Computed values

ωB97M-V//ωB97X-D3(BJ) predicts that gaseous YCl2(SH) (name: dichloro(sulfanyl)yttrium) (remark: not checked against measurements) has a vertical ionization potential of 10.05 eV, a first adiabatic ionization energy of 9.38 eV, a vertical first electron affinity of 1.21 eV, an adiabatic electron affinity EA_ad of 1.35 eV and a vertical photodetachment energy of the anion of 1.49 eV.
a collision-limit estimate on PBE0-D3(BJ) gives the gas-phase reaction B(iPr)Cl2 → BCl2 + iPr (remark: not checked against measurements) a log10 of an upper bound on the high-pressure rate constant in s⁻¹ at 200 °C of -24.1, a log10 of an upper bound on the high-pressure rate constant in s⁻¹ at 300 °C of -16.5 and a log10 of an upper bound on the high-pressure rate constant in s⁻¹ at 400 °C of -11.2.